First-principles data

Q: What does r2SCAN give for BaFeAsO (P4/nmm, tetragonal)?
A: The abs(CQ) for O is 0.600 MHz and the highest O NQR frequency is 0.180 MHz.

Q: What does r2SCAN+rVV10 give for BaSe3 (P-421m)?
A: The dE_g/dP is 16.1 meV/GPa, the calculated ∂Eg/∂(ln V) is -0.58 eV, the calculated rate of change of the minimum vertical gap with the natural logarithm of volume is 0.16 eV and the bulk modulus B is 36.3 GPa.

Task: estimate the r2SCAN+rVV10 result for Ag(BF4)2 (C2/m, monoclinic).
Answer: energy separation between the spin-up and spin-down valence band maxima 0.21 eV and opposite-spin CBM relative to the overall CBM 5.60 eV

Q: What does r2SCAN+rVV10 give for Cs2RbAg3P2 (R-3m)?
A: The electric field gradient Vzz at Cs is 2.72 ×10²¹ V/m², the asymmetry parameter of the electric field gradient at Cs is 0.00, the abs(CQ) for Cs is 0.225 MHz, the highest Cs NQR frequency is 0.048 MHz, the electric field gradient Vzz at Rb is -3.16 ×10²¹ V/m² and the asymmetry parameter of the electric field gradient at Rb is 0.00.

Q: What does r2SCAN+rVV10 give for La6As2PTe3 (C2/m, monoclinic)?
A: The nearest-neighbour La–P distance is 2.97 Å, the nearest-neighbour La–As distance is 3.04 Å and the nearest-neighbour La–Te distance is 3.26 Å.

Task: estimate the HSE06 result for K2CeSi3O9 (P63/m, hexagonal).
Answer: calculated band gap 4.07 eV

Q: What does r2SCAN give for RhIr6Pt (P4/mmm, tetragonal)?
A: The ⟨V_Bader⟩(Rh) is 12.6 Å^3, the ⟨V_Bader⟩(Ir) is 14.5 Å^3 and the ⟨V_Bader⟩(Pt) is 14.6 Å^3.

Q: What does r2SCAN give for ThReB4 (Cmmm, orthorhombic)?
A: The avg. Im ε_inter for λ from 800 to 2500 nm is 19.

Q: What does r2SCAN+rVV10 give for Ba(PF6)2 (P1, triclinic)?
A: The nearest-neighbour P–F distance is 1.55 Å and the nearest-neighbour Ba–F distance is 2.75 Å.

Q: What does r2SCAN shifted to the HSE06 gap give for TlAgMg2F6 (Fm-3m, cubic)?
A: The photon energy hν at the 10 per micron onset of direct absorption is 5.14 eV, the absorption coefficient at 589 nm from direct transitions is 0.00 per μm and the η_max of an ideal 0.5 μm thick solar cell (direct transitions only) is 0.0 %.

Task: estimate the r2SCAN result for CuMg14AlO16 (P4/mmm, tetragonal).
Answer: mn* parallel to the (001) plane 0.37 m_e and effective electron mass in the c direction 0.36 m_e

Q: What does r2SCAN+rVV10 give for K3MoO(SH)S3 (Pmn21, orthorhombic)?
A: The elastic shear modulus is 12.2 GPa, the tensile modulus is 30.9 GPa, the Poisson's ratio is 0.26, the mass density is 2.47 g cm⁻³, the bulk modulus B is 21.5 GPa and the AU is 0.05.

Task: estimate the r2SCAN result for LaMgSn2 (I-42m, tetragonal).
Answer: spectral reflectance R(λ) at 450 nm 58 %, spectral reflectance R(λ) at 550 nm 58 %, spectral reflectance R(λ) at 633 nm 60 % and spectral reflectance R(λ) at 650 nm 60 %

Task: estimate the r2SCAN result for Sc4InSnN (Cmcm, orthorhombic).
Answer: fraction of incident sunlight absorbed by an opaque specimen 50 %, T_vis of a 10 nm film 32 %, hyperbolic bandwidth 0.00 eV and avg. Im ε_inter for λ from 800 to 2500 nm 25

Q: What does r2SCAN+rVV10 give for Cs3SnS3 (C2/c, monoclinic)?
A: The electric field gradient Vzz at Sn is -4.26 ×10²¹ V/m² and the asymmetry parameter of the electric field gradient at Sn is 0.50.

Task: estimate the r2SCAN result for TaCo9Al2 (P4/mmm).
Answer: site-projected magnetic moment of Ta -0.22 μ_B and site-projected magnetic moment of Al -0.05 μ_B

Q: What does r2SCAN+U+rVV10 give for KTlFe2I8 (C2/m)?
A: The heat of formation is -0.53 eV/atom.

Q: What does r2SCAN shifted to the HSE06 gap give for Ba3InGa2O8 (C2/m, monoclinic)?
A: The calculated absorption edge offset above Eg is 0.26 eV, the photon energy hν at the 10 per micron onset of direct absorption is 2.90 eV, the absorption coefficient at 589 nm from direct transitions is 0.00 per μm and the η_max of an ideal 0.5 μm thick solar cell (direct transitions only) is 7.9 %.

Task: estimate the r2SCAN shifted to the HSE06 gap result for Rb2NpPuO6 (Fm-3m, cubic).
Answer: static index of refraction (electronic only) 2.17, ion-clamped dielectric constant 4.69, refractive index n (λ = 589 nm) 2.27, Abbe number 13, photon energy hν at the 1 per micron onset of direct absorption 3.04 eV and calculated absorption edge offset above Eg 0.29 eV

Task: estimate the r2SCAN result for Ca2NiCuSn4 (Amm2).
Answer: ratio of absorption cross-section to particle volume for a small sphere suspended in water at wavelengths of 400 to 700 nm 15 μm²/μm³ and ratio of absorption cross-section to particle volume for a small sphere suspended in water at wavelengths of 700 to 1350 nm 7.8 μm²/μm³

Task: estimate the r2SCAN+rVV10 shifted to the HSE06 gap result for Sr4GeI4 (C2/m, monoclinic).
Answer: nb(589 nm) 2.54, refractive index (589 nm, 7° from c) 2.79 and refractive index nearly perpendicular to (100) at a wavelength of 589 nm 2.95

Task: estimate the r2SCAN result for RbK2PtO4 (I-4m2).
Answer: largest sphere-integrated spin magnetic moment 0.85 μ_B

Q: What does r2SCAN+U give for CrSnSbO6 (P42nm, tetragonal)?
A: The ⟨V_Bader⟩(Cr) is 7.8 Å^3, the ⟨V_Bader⟩(Sn) is 9.7 Å^3, the ⟨V_Bader⟩(Sb) is 8.9 Å^3 and the ⟨V_Bader⟩(O) is 12.4 Å^3.

Task: estimate the r2SCAN+U result for LiV2O3(PO4) (P21, monoclinic).
Answer: net spin moment 0.18 μB per atom